Simulation summary

Crystal; Space group; System; Method; Remark; Result; experiment
K2ZrTiO6; Cm; +1.6% uniaxial deformation along [100], cell otherwise fixed; r²SCAN+rVV10; doubtful; harmonic mean of the directional hole effective masses 4.553 m₀; -
W3S2Se4; P3m1; -; rev-vdW-DF2; doubtful; harmonic mean of the directional hole effective masses 0.930 m₀; -
LaSO; Cmce; -2.4% biaxial strain in the (010) plane; PBEsol+D3(BJ); doubtful; harmonic mean of the directional hole effective masses 0.992 m₀; -
BaSrAs2O6; Cm; -; LDA; -; harmonic mean of the directional hole effective masses 0.963 m₀; -
CsRb2I3Br6; C2/m; -; PBEsol+D3(BJ); doubtful; harmonic mean of the directional hole effective masses 1.019 m₀; -
CaK2Se2; P-3m1; (10-10) in-plane biaxial strain of +0.8%; MS0; doubtful; harmonic mean of the directional hole effective masses 2.614 m₀; -
Be2Cd3SSe4; I-4m2; +3% biaxial strain in the (001) plane, other dimensions held; mBJ; -; harmonic mean of the directional hole effective masses 0.521 m₀; -
3R-molybdenum diselenide; -; under uniaxial strain of -2% in the [0001] direction; r²SCAN+D3(BJ); -; "harmonic mean of the directional hole effective masses 0.809 m₀; strain energy Es 1.535 meV per atom; longitudinal stress in uniaxial tension (+) or compression (−) -1.080 GPa"; MoSe2 (phase not stated): hole mass = 0.75 m_e (monolayer, spin-resolved, heavier of two spin-split valence bands)
NaCl3 (sodium trichloride); R-3m; -; PBEsol; doubtful; harmonic mean of the directional hole effective masses 2.338 m₀; -
BaSrHfS4; P21/m; -; PBEsol; -; harmonic mean of the directional hole effective masses 1.251 m₀; -
palmierite-type Ba3Nb2O8; R-3m; (0001) in-plane biaxial strain of -0.5%; r2SCAN; -; "harmonic mean of the directional hole effective masses 1.643 m₀; strain energy Es 0.433 meV per atom; mean biaxial stress (tension positive) -0.513 GPa"; -
Ba4Ge3O10; I4/mmm; -; SOGGA11; doubtful; harmonic mean of the directional hole effective masses 1.415 m₀; -
MnAl2HfO6; R3; -; r2SCAN; "not the ground state; doubtful"; harmonic mean of the directional hole effective masses 3.301 m₀; -
Ag3InAl2Se6; I212121; -; r2SCAN; -; "harmonic mean of the directional hole effective masses 0.404 m₀; energy relative to the I-4 ordering 0.689 meV per atom"; -
GdVO4 (gadolinium vanadate); I41/amd; under uniaxial strain of +0.5% in the [110] direction; PBEsol; doubtful; harmonic mean of the directional hole effective masses 5.383 m₀; -
cubic ScPb2TaO6; Fm-3m; -; BEEF-vdW; doubtful; harmonic mean of the directional hole effective masses 1.747 m₀; -
GaBr2I; C2/m; -; rev-vdW-DF2; doubtful; harmonic mean of the directional hole effective masses 0.869 m₀; -
LiBC4N4; P-43m; -; WC; doubtful; harmonic mean of the directional hole effective masses 3.362 m₀; -
ordered W0.75Mo0.25S2; Imm2; at p = 8 GPa; rev-vdW-DF2; -; harmonic mean of the directional hole effective masses 0.528 m₀; -
CH4N2S (thiourea); P-421m; -; r2SCAN; -; harmonic mean of the directional hole effective masses 2.291 m₀; -
C4H6N4O3S2; P-1; -; rVV10; doubtful; harmonic mean of the directional hole effective masses 5.555 m₀; -
Sc5Ga3N8; C222; -; r2SCAN; -; "harmonic mean of the directional hole effective masses 0.470 m₀; optical transition energy (median) 5.893 eV"; -
GaAl3B2N6; P3m1; at p = 5 GPa; PBEsol; -; harmonic mean of the directional hole effective masses 0.843 m₀; -
BeCd3S4; I-42m; under uniaxial strain of +2% in the [110] direction; r2SCAN; -; "harmonic mean of the directional hole effective masses 0.448 m₀; strain energy Es 1.728 meV per atom; longitudinal stress in uniaxial tension (+) or compression (−) 1.331 GPa"; -
C2N2S3; Pnma; -; r²SCAN+D3(BJ); doubtful: it relaxed to a cell whose proportions differ from the given one's by over 8%; harmonic mean of the directional hole effective masses 2.593 m₀; -
SrB2S4; R-3; -; r2SCAN; -; harmonic mean of the directional hole effective masses 1.938 m₀; -
SnBi4S7; Cm; -; LDA; -; harmonic mean of the directional hole effective masses 0.439 m₀; -
SrNb2O6 (strontium metaniobate); P-31m; (0001) in-plane biaxial strain of -0.8%; mBJ; doubtful; harmonic mean of the directional hole effective masses 1.553 m₀; -
Li2SrGeSe4; I-42m; at p = 1 GPa; SCAN; -; harmonic mean of the directional hole effective masses 0.625 m₀; -
CO2 (carbon dioxide); Pbcn; at p = 2 GPa; HLE17; doubtful; harmonic mean of the directional hole effective masses 3.334 m₀; -
Pb2HgTe2Cl2; C2/m; -; LDA; doubtful; harmonic mean of the directional hole effective masses 0.460 m₀; -
Ge2CdO2I2; C2/m; -; r²SCAN+rVV10; -; harmonic mean of the directional hole effective masses 0.613 m₀; -